Simulation summary

formula  symmetry  functional  result
FeGeMoO6  P42nm  r²SCAN+U  m_h (∥ ab) 4.0 m_e; c-axis hole effective mass 48 m_e
Na2ScSbSe4  P2/m, #10  r²SCAN+rVV10  hole effective mass at 4° from the a axis 0.28 m_e; effective hole mass parallel to b 1.2 m_e; m* of holes at 4° from the normal to (001) 2.4 m_e
Sr2PaP3  C2/m, #12  r²SCAN+rVV10  hole effective mass at 7° from the a axis 1.9 m_e; effective hole mass parallel to b 2.6 m_e; m* of holes at 7° from the normal to (001) 3.1 m_e
Rb3H6TeO6Cl3  R-3c, #167  r2SCAN  m_h (∥ ab) 23 m_e; c-axis hole effective mass 17 m_e
CsNdS4  P4/nbm, #125  r²SCAN+rVV10  m_h (∥ ab) 0.34 m_e
C9H18ClNO2  P21  r²SCAN+rVV10  effective hole mass parallel to b 15 m_e; hole effective mass at 2° from the a axis 17 m_e
C14H14O2S2  C2/c, #15  r²SCAN+rVV10  hole effective mass at 2° from the a axis 1.9 m_e; effective hole mass parallel to b 6.4 m_e; m* of holes at 2° from the normal to (001) 14 m_e
CoFeRhO4  P4122  r²SCAN+U  m_h (∥ ab) 2.6 m_e; c-axis hole effective mass 4.4 m_e